Calculations on a Cl atom (in Cl3Si; bonded to Si; one of 3 alike) of reacted SiHCl3 (split into Cl3HOSi (with OH from the slab, with no bond to the surface) and H (on Si)) on Si0.5Ge0.5(100) with Si–OH and Ge–H on every dimer, alternating sides along the dimer row (at a coverage of 0.82/nm²) with PBEsol ΔSCF on r2SCAN+rVV10 geometries (remark: its lab check passed, but had no case like this; one random arrangement of the alloy; other products may be lower) yield a core-level Cl 2p3/2 binding energy (from the vacuum level of the adsorbate-free surface, calibrated to one measured line) of 204.87 eV. Calculations on dissolved Bi in Cu (Fm-3m) with r²SCAN (remark: this method missed its lab check on differences between solutes) yield an equilibrium activation energy of diffusion by vacancies, from its most stable site of 1.45 eV. Calculations on the band of the symmetric Si-Cl stretch of Cl bonded to Si (mixed with the Si-Si stretch of SiH bonded to two Cl and Si; one mode per cell) at the reacting site after the step SiH2Cl2(g) → SiHCl2* + H* (at two neighbouring top atoms (bare Si and bare Si)) on H-terminated Si(111) (apart from the reaction site) (1.2 nm² supercell) with r2SCAN+rVV10 (remark: the product may have lower forms) yield a share of the named motion in the band of 67 %. Calculations on a surface Ti atom (bonded to H and 5 N; 0.1 Å above the adsorbate-free surface's top heavy atom; one of 2 alike) beside the adsorbed product of the step B2H6 → H* + B2H5* (B2H6 dissociates at its B-H bond) on clean TiN(100) (at a coverage of 0.86/nm²) with RPBE ΔSCF on r2SCAN+rVV10 geometries (remark: its lab check passed, but had no case like this; the product may have lower forms) yield a core-level Ti 2p3/2 binding-energy shift (relative to the substrate's own line) of 0.19 eV. With TASK, we obtain for O interstitial near the amorphous HfO2/amorphous Al2O3 interface (at a depth of 5.8 Å in amorphous HfO2 from interface 1, bonded to 3 Hf + 1 O for q = +2 and to 4 Hf for q = -2) (remark: one site in one model; the glass itself may hold the carrier; the same calculation in HSE06 missed its lab check) a transition level above valence band of amorphous HfO2 (+2/0) of 0.22 eV. With HSE06 ΔSCF on r2SCAN geometries, we obtain for an O atom (neighbours Ga at 1.79 Å (which has 4 O), Ga at 1.84 Å (4 O), Ga at 1.95 Å (6 O); 3.03 Å from the defect) at an O vacancy holding one H (charge +1; as H on metal; the missing O was bonded to 4 Ga; nearest metals Ga at 1.9 Å, Ga at 2.1 Å, Ga at 2.5 Å, Ga at 2.7 Å and Ga at 3.0 Å) in amorphous In-Ga oxide (In:Ga = 1:5) (remark: not checked against measurements; a learned potential made the glass; the structure isn't a minimum in HSE06; includes a lasting rearrangement of the glass; without the cell's charged background, about 0.2 eV higher per unit of positive charge) a core-level O 1s binding-energy shift (relative to its element's mean in the defect-free film) of -0.04 eV. Calculations on the reaction Rh(CH2CHCHCH2)(Cp)* → Rh(CH2CHCHCH)(Cp)* + H* on Rh(111) precovered with 12.7 H per nm² (1.57 nm² cell) with r2SCAN+rVV10//rev-vdW-DF2 (remark: the same calculation in rev-vdW-DF2 missed its lab check on clean surfaces' barriers; an adsorbate's ring lies on the surface, and has nearly left its metal; an adsorbed state may be short-lived; the slab's lower magnetic state isn't used) yield an activation barrier from the adsorbed reactant of 1.11 eV. With LAK on r2SCAN geometries, we obtain for an O atom (bonded to 1 In, 1 Ga and 2 Zn; 2.65 Å from the defect) at an O vacancy holding one H (charge -1; as H on metal; the missing O was bonded to 1 In and 3 Zn; nearest metals In at 1.6 Å, Zn at 2.0 Å, Zn at 2.0 Å, Zn at 2.2 Å and Zn at 3.1 Å) in amorphous In-Ga-Zn-O (In:Ga:Zn = 2:1:3) (remark: such values missed their lab check; a learned potential made the glass; it may ionize in a larger cell; metals trap two of the electrons, and in HSE06 such forms are almost never as stable as charge +1; the sign means little, as η is near 1) a quadrupole coupling C_Q of ¹⁷O of 2.94 MHz. Calculations on the band of the antisymmetric Si-Cl stretch of Cl bonded to Hf and Si (mixed with the antisymmetric Hf-O stretch of O bonded to three Hf and Si; antisymmetric Hf-O stretch of OH bonded to two Hf; one mode per cell) at the reacting site after the step O-H* + SiCl4 → O-SiCl3* + HCl on hydroxylated (-111)-oriented monoclinic HfO2 surface with 2.3 × 10¹⁴ terminal and 2.3 × 10¹⁴ bridging OH per cm² (1.3 nm² supercell) with rev-vdW-DF2 (remark: not checked against measurements; the product may have lower forms; less sure, as it couples to atoms that were held) yield an infrared intensity (per cell, field normal to the surface) of 0.1 km/mol. With r2SCAN+rVV10, we obtain for interstitial H near the interface of amorphous HfO2 on monolayer WS2 (4.3 Å into the amorphous HfO2 from interface 1, bonded to 1 Hf + 1 O at charge +1, bonded to 2 Hf at charge -1) (remark: one site in one model; one charge is only metastable; its depth differs with its charge; the same calculation in HSE06 missed its lab check) a transition level above valence band of monolayer WS2 (+1/-1) of 1.99 eV. With BEEF-vdW on rescaled rev-vdW-DF2 geometries, we obtain for outward diffusion of B at the Mo(100) surface (1.3 B atoms/nm², from its most stable site up to 2.15 Å deep to that on the surface) (remark: not checked against measurements; a host atom moved far off its site; metastable, as a structure with a displaced host atom lies lower; the saddle leads to a state with a displaced host atom) an overall barrier (without zero-point energy) of 0.58 eV. Calculations on a surface Ti atom (bonded to 5 O, and to F of the adsorbate; 0.9 Å below the adsorbate-free surface's top heavy atom; one of 2 alike) beside reacted hexafluorobutadiene (rearranged) on bare anatase TiO2(101) (coverage 0.86 per nm²) with HSE06 ΔSCF on r2SCAN+rVV10 geometries (remark: its lab check passed, but had no case like this; other products may be lower; less sure for a transition metal in a compound) yield a core-level Ti 2p3/2 binding-energy shift (relative to the substrate's own line) of -0.18 eV.